Computed values

When a substitutional zinc impurity at the magnesium site (ZnMg) (4-fold site) in Ba2Mg3In4Al (space group No. 21) (1 of 9 replaced) is calculated with DFT-PBEsol, the substitution energy is 0.15 eV. We ran HSE12s on a (010) slab of BeZnS2 (space group No. 31) (14.5 Å slab) and found that its theoretical band gap is 3.95 eV. When a (110) slab of La2CrGa6 (space group No. 225) (12.6 Å slab) is calculated with hybrid DFT (HSE06) (remark: not the ground state), the density of states within about 0.2 eV of the Fermi level is 0.380 states/eV per atom, the spin polarisation near the Fermi level is 1.00 % and the largest spin moment on one atom is 3.958 μB. We ran HISS+SOC on a two-dimensional structure of Ga4Se3S (space group No. 12) (2L) and found that its electron affinity is 3.61 eV. When the (101) surface of CaMnSb2 (space group P4/nmm) (4.0 Å film) is calculated with TM (remark: not the ground state; doubtful), the work function is 4.09 eV. When PdSeICl (space group No. 2) is calculated with r2SCAN+rVV10, the lattice constant a is 4.112 Å, the lattice constant b is 6.602 Å, the lattice constant c is 8.606 Å, the density is 5.388 g/cm³, the mean distance to the nearest neighbour is 2.451 Å and the mean spacing of the layers is 7.989 Å. When a neutral sulfur monovacancy (VS) (site 1 of 7) in HfZr3S7Se (space group No. 156) (36-atom supercell, elemental reference states) is calculated with SevenNet-0+D3(BJ) (machine-learned potential), the formation energy is 2.93 eV. When Nb5Ir7 (space group Pmm2) is calculated with DFT-PBEsol, the density of states within about 0.4 eV of the Fermi level is 0.793 states/eV per atom. We ran DFT (r2SCAN) on NbRhP (space group No. 62) and found that its formation energy is -0.98 eV/atom. We ran DFT-PBEsol on Ba3Rh2BiO9 (space group No. 164) and found that its largest spin moment on one atom is 0.774 μB. We ran DFT-PBEsol on NiCo2Ge2 (space group No. 187) (remark: not the ground state) and found that its formation energy is -0.18 eV/atom. When a (11-20) film of CaPtAl2 (about 9 Å thick (on the ordered crystal's own axes)) is calculated with HISS, the work function is 3.96 eV. We ran DFT-PBEsol on FeNi6 (space group No. 148) and found that its transverse speed of sound in a polycrystal is 3.394 km/s and its elastic Debye temperature is 515.4 K. When Bi2Si3O9 (space group No. 176) is calculated with PBE0, the theoretical widest gap near the Fermi level is 5.744 eV and the theoretical gap between filled and empty levels is 5.744 eV. When a (100) slab of TiNb7 (space group No. 139) (4.6 Å slab) is calculated with hybrid DFT (HSE06) (remark: doubtful), the density of states within about 0.2 eV of the Fermi level is 0.967 states/eV per atom. We ran HISS on a (110) slab of inverse Heusler Fe2CoSi (7.8 Å slab) and found that its net magnetic moment is 1.75 μB/atom.